First-principles data

rev-vdW-DF2 gives Zr2Nb2Cu in I4/mmm a density of electronic states g(E) within roughly 0.2 eV on either side of the Fermi level of 1.121 states/eV per atom. rev-vdW-DF2 predicts that tetragonal Mo2 V1 in #139 has a density of electronic states g(E) within roughly 0.2 eV on either side of the Fermi level of 0.553 states/eV per atom and an avg. Fermi velocity vF of 6.635 10⁵ m/s.